Calculated properties

LiSc₂NbN₄ in No. 42, neutral vacant Li site, simulation box of 32 atoms; HSE06 (remark: doubtful); total spin magnetic moment of the cell: 0.500 μB; max. atomic spin moment ms: 0.125 μB
CsTaI₆ in No. 15, neutral vacant I site (site 1 of 3), simulation box of 32 atoms; PBEsol; total spin magnetic moment of the cell: 1 μB; max. atomic spin moment ms: 0.447 μB